Calculated properties

formula  space group  functional  K0 [GPa]
NbHfC2  P4/mmm  PBE  267